monoclinic ZrO2 (space group P21/c), Cu(Zr), charge +1, spin 1, about C1 symmetry, nucleus: O with 3 Zr at 2.04 to 2.19 Å, 2.85 Å from the atom with the most spin
functional: PBEsol on HSE06 geometries
remark: a lower, rearranged state exists
¹⁷O A_iso: -1.01 MHz
electron–nuclear dipolar coupling constant T for ¹⁷O (A∥ = A_iso + 2T): -3.58 MHz
¹⁷O quadrupolar coupling constant CQ: 1.24 MHz
N↑ − N↓ in the atom's Voronoi cell: 0.045 electrons

bare Cu(111), Cl atom (bonded to Al, and to Cu of the surface) of intact adsorbed AlMe2Cl, coverage 1.14 per nm²
functional: r2SCAN ΔSCF on r2SCAN+rVV10 geometries
remark: not checked against measurements
core-level Cl 2p3/2 binding-energy shift (relative to Cl bonded to Al in gaseous AlMe2Cl, after adding the adsorbate-free surface's work function): -2.03 eV
initial-state part of the Cl 2p3/2 shift (relative to Cl bonded to Al in gaseous AlMe2Cl, after adding the adsorbate-free surface's work function): 0.91 eV
final-state (screening) part of the Cl 2p3/2 shift (relative to Cl bonded to Al in gaseous AlMe2Cl, after adding the adsorbate-free surface's work function): -2.94 eV

amorphous In-Ga oxide (In:Ga = 2:1), O atom (bonded to 3 In and 1 Ga; 3.07 Å from the defect) at an O vacancy (charge 0; the missing O was bonded to 1 In and 2 Ga; nearest metals Ga at 2.0 Å, In at 2.1 Å, Ga at 2.3 Å, In at 2.4 Å and In at 3.2 Å)
functional: LAK on r2SCAN geometries
remark: such values missed their lab check; a learned potential made the glass
electric quadrupole coupling constant C_Q of the O-17 nucleus: 2.17 MHz

low-density amorphous structure of InGaZnO4 at 5.53 grams per cubic centimetre, Zn atom (with a share of the trapped electrons; neighbours O at 1.96, 2.09 and 2.34 Å; nearest metal Zn at 2.49 Å; 2.47 Å from the defect) at interstitial H (charge -1; as a hydroxyl; nearest metals Ga at 2.4 Å, Zn at 2.5 Å, Zn at 2.5 Å, Zn at 2.9 Å and Ga at 3.1 Å)
functional: LAK on r2SCAN geometries
remark: such values missed their lab check; a learned potential made the glass; it may ionize in a larger cell; metals trap two of the electrons, and in HSE06 such forms are almost never as stable as charge +1; includes a lasting rearrangement of the glass; the sign means little, as η is near 1
C_Q (e²qQ/h) of ⁶⁷Zn: 31.2 MHz
asymmetry parameter η of the electric field gradient tensor: 0.99

freestanding anatase (I41/amd) TiO2 (112) slab with 6 cation layers, adsorbate density 1 NH3/29 Å² on each face
functional: r2SCAN+rVV10
energy of adsorption on the initially bare film, per NH3 (negative when energetically favoured): -1.437 eV

amorphous In2O3, In atom (bonded to 5 O; 3.35 Å from the defect) at an O vacancy holding one H (charge +1; as H on metal; the missing O was bonded to 3 In; nearest metals In at 1.9 Å, In at 2.3 Å, In at 2.4 Å, In at 3.4 Å and In at 4.0 Å)
functional: LAK on r2SCAN geometries
remark: such values missed their lab check, which had only other elements; a learned potential made the glass; the sign means little, as η is near 1
nuclear quadrupole interaction constant C_Q(¹¹⁵In): 180 MHz

alpha-Al2O3 (space group R-3c), Ga(Al), defect charge q = 0, n_def = 1 × 10^20 cm^-3, T = 300 K, RTA solution
functional: PBEsol (partly with r2SCAN force constants) + T-matrix and Boltzmann transport
remark: the same calculation in r2SCAN missed its lab check
frequency up to which the spectral thermal conductivity integrates to 50% of κ_lat: 4.3 THz
phonon MFP at 50% thermal conductivity accumulation: 46 nm

gas-phase reaction [Ca(OEt)2]2 → 2 Ca(OEt)2
functional: r2SCAN-D4//PBE0-D3(BJ)
remark: not checked against measurements
heat of dissociation at 298 K: 238.7 kJ mol⁻¹

Ti(C5H5)Cl3(ad) + AlCl2(ad) → Ti(C5H5)Cl2(ad) + AlCl3(ad) on γ-TiAl(110) (Al-terminated)
functional: optB88-vdW//rev-vdW-DF2
remark: the same calculation in rev-vdW-DF2 missed its lab check; the program warned about an electronic state; the saddle is only one stage's, and another may be higher; a lower minimum lies just before the saddle; DFT didn't follow the whole path
Ea relative to separately adsorbed reactants: 0.11 eV

SiCl4 adsorbed on the bare (111) surface of Ge in a (2×2) adatom plus rest-atom reconstruction, undissociated, 0.60 molecules/nm²
functional: RPBE-D3//r2SCAN+rVV10
remark: the same calculation in r2SCAN+rVV10 missed its lab check; at best metastable, as a reacted form is lower in r2SCAN+rVV10
adsorption energy, defined as E(adsorbate/surface) − E(surface) − E(free adsorbate): -0.45 eV

gas-phase dissociation GeF4(NMe3) → GeF4 + NMe3
functional: r2SCAN-D4//ωB97X-D3(BJ)
remark: not checked against measurements
dissociation energy at 0 K: 1.04 eV

a-In–Ga–Zn–O with cation ratio In:Ga:Zn = 2:1:2, Zn atom (bonded to 4 O; 3.67 Å from the defect) at interstitial H (charge -1; as H on metal; nearest metals Zn at 1.6 Å, In at 2.1 Å, Zn at 2.5 Å, Ga at 2.5 Å and Zn at 3.2 Å)
functional: LAK on r2SCAN geometries
remark: such values missed their lab check; a learned potential made the glass; usually not the lowest form at this charge; includes a lasting rearrangement of the glass
C_Q (e²qQ/h) of ⁶⁷Zn: 24.9 MHz

wurtzite GaN (space group P63mc), interstitial Ni, net spin 1 μB at charge +1 and 0 μB at charge 0
functional: HISS
remark: such barriers missed their lab check, and real ones can be far lower
Eb (Marcus), electron capture, q = +1: 0.01 eV
nonradiative hole capture barrier in the Marcus approximation, charge state 0 before capture: 1.05 eV

hexafluorobutadiene adsorbed on fluorinated monoclinic HfO2(-111), with 18.3 F per nm², undissociated, 0.76 molecules/nm²
functional: RPBE-D3//r2SCAN+rVV10
remark: not checked against measurements; the surface is metastable, as it has a lower form
adsorption energy, defined as E(adsorbate/surface) − E(surface) − E(free adsorbate): -0.20 eV

aqueous conversion of [Cr(SO4)(H2O)5]⁺ (octahedral, quartet, ligand bound by 1 sulfuryl O) to [Cr(SO4)(H2O)4]⁺ (octahedral, quartet, ligand bound by 2 sulfuryl O), balanced by liquid water; ligand, in any protonation state: sulfate
functional: r2SCAN-D4/SMD//B3LYP-D4 with no outer waters
remark: not checked against measurements
Gibbs energy change under standard-state conditions at 25 °C: 9.4 kJ mol⁻¹

hydrogen-terminated silicon (111) with one hydrogen atom on each outermost silicon atom, O atom (bonded to Ru, and to Si of the surface; one of 2 alike) of intact adsorbed RuO4, θ = 0.87 nm⁻²
functional: r2SCAN on r2SCAN+rVV10 geometries
remark: at best metastable, as a reacted form is lower; a bond of the surface opens; less sure, as electrons probably drifted into a level that the hole pulls down
Bader charge of O with the core hole (hole charge included): -0.74 e
extra electrons in the adsorbate's Bader volumes with the core hole relative to the ground state (overestimate of charge transfer): 0.31

gaseous SiMeF2, name: difluoro(methyl)silicon
functional: ωB97X-D3(BJ)
ZPE: 1.151 eV
lowest harmonic frequency: 132 cm^-1
highest vibrational frequency in the harmonic approximation: 3169 cm^-1

gas-phase reaction Ni(dmap)2 + HF → NiF(dmap) + Hdmap, dmap: 1-dimethylamino-2-propoxo
functional: transition-state theory on CCSD(T)//PBE0-D3(BJ)
remark: not checked against measurements; the saddle lies below the separated products; a ground state's spin is unsure; the reactants first form a complex; the products need a change of spin; the barrier from the reactants' complex may be much higher
log10(k′/s⁻¹), with k′ the pseudo-first-order rate constant at 100 Pa co-reactant and 200 °C: 1.4
log10(k′/s⁻¹), with k′ the pseudo-first-order rate constant at 100 Pa co-reactant and 300 °C: 2.2
log10(k′/s⁻¹), with k′ the pseudo-first-order rate constant at 100 Pa co-reactant and 400 °C: 2.3

bare Ru(0001), Ga atom (in CH3Ga; bonded to C, and to 3 Ru of the surface) of reacted GaMe3 (split into CH3Ga (on Ru) and 2 × CH3 (on Ru)), coverage 0.99 per nm²
functional: r2SCAN+rVV10
remark: other products may be lower
gallium–carbon bond length: 1.95 Å
minimum adsorbate–substrate bond length d(Ga–Ru): 2.52 Å
longest adsorbate–surface Ga–Ru bond: 2.57 Å
height z (z = 0 at the top heavy atom of the adsorbate-free surface): 2.0 Å

the aqueous cleavage of the Si-C bond of Si(OH)2F-CH2SiH3 (a cluster model of SiC or SiCO) by HF, 3 further explicit waters, etchant at 1 mol/L, a second alternative to the lowest path found, associative path
functional: r2SCAN-D4/SMD//B3LYP-D4
remark: this method missed its lab check
Gibbs energy of activation at 25 °C taken as the largest increase from the reactants or any preceding minimum: 138.4 kJ mol⁻¹

the aqueous cleavage of the In-N bond of In(OH)2(H2O)-NHIn(OH)2(H2O) (a cluster model of InN) by H2O2 (keeping its O-O bond), 3 further explicit waters, etchant at 1 mol/L, a path on which the metal first binds the new group
functional: ωB97M-V/SMD//B3LYP-D4
remark: this method missed its lab check; the change with temperature is unreliable; the metal has fewer neighbors than in many solids, so may react far more easily than its film; the metal may hold too few waters; ωB97M-V's barriers on metals are below measured ones; forms with a further bridge, which can be much lower, were left out
Gibbs energy of activation at 80 °C taken as the largest increase from the reactants or any preceding minimum: 67.8 kJ mol⁻¹
log10(k_Eyring/s⁻¹) per bond at 80 °C with 1 mol/L etchant: 2.8

wurtzite AlN with B on 16.7% of the cation sites, (0001) film at +2% biaxial strain, one quasi-random Al40B8N48 cell, uniform polarization reversal through the layered hexagonal structure
functional: HSE06 on r2SCAN+rVV10 geometries
remark: not checked against measurements
transition-state energy for polarization switching, relative to the initial polar state: 289.4 meV per formula unit

HexSH adsorbed on TiN(111), with a full layer of NH in the places of the next N, undissociated, 0.68 molecules/nm²
functional: r2SCAN+rVV10
remark: an idealized termination
min. d(H···S), H-bond with surface N-H as the donor: 2.67 Å

Al3Sc (space group Pm-3m), Sc substituting for Al at the (111) antiphase boundary, one half-crystal displaced by 1/2[1-10] relative to the other
functional: RPBE on rescaled r2SCAN geometries (VASP)
remark: not checked against measurements
E_seg at the site nearest the fault plane, negative for binding: -0.236 eV
minimum segregation energy among sites near the fault, negative if attractive: -1.207 eV